Computed values

compound; space group; system; theory; result
RuAl; No. 198; -; optB88-vdW; density of states N(E) averaged over approximately EF ± 0.2 eV 0.735 states/eV per atom
Ni3Zn2Ga; No. 123; -; MACE-MPA-0 (machine-learned potential); "arithmetic mean of the Voigt and Reuss shear moduli 43.09 GPa; modulus of elasticity (Hill average) 117.7 GPa; elastic stiffness c11 197.2 GPa; elastic stiffness c12 98.55 GPa; elastic stiffness c13 141.5 GPa; elastic stiffness c33 151.1 GPa"
Cs2AgBiI6; Fm-3m; -; PET-OMAD-S (machine-learned potential); formation energy from the elements -1.00 eV atom⁻¹
Ti2GaAl; Pmmm; neutral Ga vacancy, 32-atom cell, from the pure elements; PBE; energy of formation 2.69 eV